{"compound": "Cu-Au compound Cu5Au", "space_group": "#8", "method": "r2SCAN", "nearest neighbours (Cu–Cu) [Å]": 2.45, "nearest neighbours (Cu–Au) [Å]": 2.62}
{"compound": "gadolinium platinum phosphide (GdPtP)", "space_group": "#187", "method": "r2SCAN", "resistivity times mean free path along worst axis [×10⁻¹⁶ Ω m²]": 25.0, "spin polarisation of current [%]": 31}
{"compound": "Mg-Ga compound Mg3Ga7", "space_group": "#12", "method": "r2SCAN", "plasma frequency [eV]": 7.95, "rms Fermi velocity [×10⁵ m/s]": 11.4, "resistivity times mean free path [×10⁻¹⁶ Ω m²]": 9.40, "lowest plasma frequency [eV]": 7.56, "highest plasma frequency [eV]": 8.28, "resistivity times mean free path along best axis [×10⁻¹⁶ Ω m²]": 8.66}
{"compound": "Ta-Nb-Rh compound TaNb2Rh", "space_group": "#40", "method": "r2SCAN", "permittivity at 633 nm (ε1)": -5.3, "permittivity at 633 nm (ε2)": 37}